Computed values

cubic ZnSe
functional: PBEsol
hole effective mass (harmonic mean over directions): 0.217 m0
experimental value: hole mass = 0.6 m_e (zincblende)

double perovskite Ba2YNbO6
functional: PBE
static εr: 79.7
experimental value: static permittivity = 29 (ceramic, 300 K, at 4.9 GHz)